Calculated properties

Compound  System  Functional  Remark  Transition-state Rh–Cl bond length for the bond being broken [Å]  TS Cl···Si distance (bond formation) [Å]  Imaginary frequency of the transition state (magnitude, rigid slab) [cm⁻¹]  net charge on the adsorbate at the saddle point (Bader partitioning) [e]  ΔZPE‡ (forward) [eV]
the reaction RhCl3* + Si* → RhCl2* + SiCl* on Si-terminated MnP-type RhSi(011) (axes b < a < c) precovered with 12.6 Si per nm²  1.58 nm² cell  rev-vdW-DF2  the barrier may be too high, as the path starts above the reactants' lowest state; the surface itself rearranges; the layer rearranges into a higher form than its reference, and a lower one may exist; the search may have missed a lower arrangement of the layer; further bonds break past the saddle  2.49  2.83  39  -1.82  -0.02